Calculated properties

five-coordinate site of GaF3(01-12), top Ga atom (originally bonded to 5 F) carrying 1 acnac (the surface has 1 F fewer; acnac = 4-iminopent-2-en-2-olate), in-plane supercell area: 2.01 nm2 by r2SCAN+rVV10 -> Bader charge of the Ga atom 2.21 e, total Bader charge of the ligands -0.45 e, outward displacement of the Ga atom 0.18 Å, length of the Ga atom's shortest bond to the surface 1.89 Å, number of the Ga atom's remaining bonds to the surface 5